First-principles data

crystal & system & theory & remark & switching barrier [meV per formula unit] \\
\hline
Pca2₁ HfO$_2$ & (001) film, biaxial strain ε = +3%, uniform switching, oxygen passing through the cation planes via the Pbcm structure & HSE06 on r2SCAN+rVV10 geometries & not checked against measurements & 215.5 \\